DFT results

HSE06 run on CuRu2Ti6Zn3 (space group No. 65) finished: longitudinal speed of sound in a polycrystal = 5.899 km/s, transverse speed of sound in a polycrystal = 3.090 km/s, elastic Debye temperature = 418.7 K
r²SCAN run on AgO2S2VZn (space group No. 5) finished: longitudinal speed of sound in a polycrystal = 3.450 km/s, transverse speed of sound in a polycrystal = 1.895 km/s, elastic Debye temperature = 235.9 K
PET-OMAD-S (machine-learned potential) run on CaCu4In (space group F-43m) finished: longitudinal speed of sound in a polycrystal = 4.475 km/s, transverse speed of sound in a polycrystal = 2.402 km/s, elastic Debye temperature = 322.6 K
PBEsol run on CuRuTa4W4 (space group No. 65) finished: longitudinal speed of sound in a polycrystal = 4.820 km/s, transverse speed of sound in a polycrystal = 2.401 km/s, elastic Debye temperature = 318.9 K
PBEsol run on BaSrAgBi (space group F-43m) finished: longitudinal speed of sound in a polycrystal = 2.954 km/s, transverse speed of sound in a polycrystal = 1.690 km/s, elastic Debye temperature = 173.9 K
PET-OMAD-S (machine-learned potential) run on CsRbTe (space group No. 216) finished: longitudinal speed of sound in a polycrystal = 2.220 km/s, transverse speed of sound in a polycrystal = 1.131 km/s, elastic Debye temperature = 100.2 K
PBEsol run on TiRhNi2 (space group I4/mmm) finished: longitudinal speed of sound in a polycrystal = 6.229 km/s, transverse speed of sound in a polycrystal = 3.280 km/s, elastic Debye temperature = 474.2 K
PBEsol run on B4NbZr (space group No. 47), 1/1 SL finished: longitudinal speed of sound in a polycrystal = 9.402 km/s, transverse speed of sound in a polycrystal = 5.915 km/s, elastic Debye temperature = 913.5 K
PET-OMat-S (machine-learned potential) run on Ag3TaTe4 (space group No. 215) finished: longitudinal speed of sound in a polycrystal = 2.082 km/s, transverse speed of sound in a polycrystal = 1.057 km/s, elastic Debye temperature = 108.6 K
PET-OMAD-S (machine-learned potential) run on CuAuSn (space group F-43m) finished: longitudinal speed of sound in a polycrystal = 3.208 km/s, transverse speed of sound in a polycrystal = 1.049 km/s, elastic Debye temperature = 134.2 K
MACE-MPA-0 (machine-learned potential) run on HfZn3 (space group No. 221) finished: longitudinal speed of sound in a polycrystal = 4.737 km/s, transverse speed of sound in a polycrystal = 2.573 km/s, elastic Debye temperature = 335.9 K
PBEsol run on Al2Ga2P3Sb (space group No. 5) finished: longitudinal speed of sound in a polycrystal = 5.893 km/s, transverse speed of sound in a polycrystal = 3.354 km/s, elastic Debye temperature = 395.2 K
PBEsol run on BCGa2Ti6 (space group No. 225) finished: longitudinal speed of sound in a polycrystal = 7.496 km/s, transverse speed of sound in a polycrystal = 4.492 km/s, elastic Debye temperature = 608.1 K
HISS run on Ag3AsSe4 (space group No. 215) finished: longitudinal speed of sound in a polycrystal = 3.322 km/s, transverse speed of sound in a polycrystal = 1.473 km/s, elastic Debye temperature = 166.3 K
PBEsol run on AlAs4BGaIn (space group No. 6) finished: longitudinal speed of sound in a polycrystal = 5.131 km/s, transverse speed of sound in a polycrystal = 2.915 km/s, elastic Debye temperature = 347.1 K
r²SCAN run on BaCa3Mg6Sr2 (space group No. 12) finished: longitudinal speed of sound in a polycrystal = 4.136 km/s, transverse speed of sound in a polycrystal = 2.390 km/s, elastic Debye temperature = 241.7 K
MACE-MPA-0 (machine-learned potential) run on GaIrRuV (space group No. 216) finished: longitudinal speed of sound in a polycrystal = 5.269 km/s, transverse speed of sound in a polycrystal = 2.503 km/s, elastic Debye temperature = 350.1 K
PBEsol run on C3Mg2N6Zn (space group No. 12) (remark: doubtful: it relaxed to a cell whose proportions differ from the given one's by over 8%) finished: longitudinal speed of sound in a polycrystal = 6.944 km/s, transverse speed of sound in a polycrystal = 2.992 km/s, elastic Debye temperature = 456.5 K
r²SCAN run on Ge4Ir3PtTi4 (space group No. 215) finished: longitudinal speed of sound in a polycrystal = 4.907 km/s, transverse speed of sound in a polycrystal = 2.232 km/s, elastic Debye temperature = 289.0 K
SevenNet-l3i5+D3(BJ) (machine-learned potential) run on LiNbF6 (lithium hexafluoroniobate) (space group No. 225) finished: longitudinal speed of sound in a polycrystal = 4.611 km/s, transverse speed of sound in a polycrystal = 2.731 km/s, elastic Debye temperature = 361.9 K
PBEsol run on AlRuZr (space group No. 63) finished: longitudinal speed of sound in a polycrystal = 5.988 km/s, transverse speed of sound in a polycrystal = 3.112 km/s, elastic Debye temperature = 404.6 K
PBEsol run on MoNi2W (space group No. 6) finished: longitudinal speed of sound in a polycrystal = 5.470 km/s, transverse speed of sound in a polycrystal = 2.531 km/s, elastic Debye temperature = 362.6 K
PBEsol run on CoPdPt2 (space group No. 123) finished: longitudinal speed of sound in a polycrystal = 4.839 km/s, transverse speed of sound in a polycrystal = 2.519 km/s, elastic Debye temperature = 349.3 K
PBEsol run on Mo2NbRhTa2 (space group No. 139) finished: longitudinal speed of sound in a polycrystal = 5.186 km/s, transverse speed of sound in a polycrystal = 2.446 km/s, elastic Debye temperature = 324.4 K
PBEsol run on B2 RhY finished: longitudinal speed of sound in a polycrystal = 4.565 km/s, transverse speed of sound in a polycrystal = 2.135 km/s, elastic Debye temperature = 266.6 K
PBEsol run on Ag2AuLa2Pd4Pt3 (space group No. 6) finished: longitudinal speed of sound in a polycrystal = 4.187 km/s, transverse speed of sound in a polycrystal = 2.089 km/s, elastic Debye temperature = 265.6 K
PBEsol run on N3NbV5 (space group No. 8) finished: longitudinal speed of sound in a polycrystal = 8.459 km/s, transverse speed of sound in a polycrystal = 4.696 km/s, elastic Debye temperature = 706.8 K
PET-MAD-S 1.6 (machine-learned potential) run on TiV3 (space group Fm-3m) finished: longitudinal speed of sound in a polycrystal = 4.844 km/s, transverse speed of sound in a polycrystal = 1.223 km/s, elastic Debye temperature = 171.7 K
PBEsol run on B2 IrSc finished: longitudinal speed of sound in a polycrystal = 4.550 km/s, transverse speed of sound in a polycrystal = 2.032 km/s, elastic Debye temperature = 269.5 K
PBEsol run on Al2Na2SSe3 (space group No. 1) finished: longitudinal speed of sound in a polycrystal = 3.425 km/s, transverse speed of sound in a polycrystal = 1.979 km/s, elastic Debye temperature = 228.2 K
PBEsol run on CoRuAg (space group I4mm) finished: longitudinal speed of sound in a polycrystal = 5.434 km/s, transverse speed of sound in a polycrystal = 2.915 km/s, elastic Debye temperature = 408.1 K
PET-OMAD-S (machine-learned potential) run on Cu3S4Sb (space group No. 215) finished: longitudinal speed of sound in a polycrystal = 4.661 km/s, transverse speed of sound in a polycrystal = 2.095 km/s, elastic Debye temperature = 263.8 K